Simulation summary

TaNb3Pd8 in Immm by DFT-r2SCAN → calculated bandgap 0.00 eV